{"formula": "Bi7AuAs8S24", "sg": "P1", "xc": "r²SCAN+rVV10", "shear modulus [GPa]": 17, "elastic modulus [GPa]": 45}
{"formula": "orthorhombic LuFe10Si2", "sg": "Immm, No. 71", "xc": "r2SCAN meta-GGA", "shear modulus [GPa]": 86, "elastic modulus [GPa]": 214}